{"compound": "bare Co(0001) surface", "system": "surface Co atom (bonded to 9 Co, and to 2 C and Mo of the adsorbate; 0.3 Å above the adsorbate-free surface's top heavy atom) beside intact adsorbed Mo(C6H6)2, 1.19 nm⁻² coverage", "method": "PBEsol ΔSCF on r2SCAN+rVV10 geometries", "remark": "its lab check passed, but had no case like this; partly dissociated, with a bond stretched by over 18%; about the mean of a spin-split line", "ΔE_B(Co 2p3/2) relative to the substrate line [eV]": -0.13}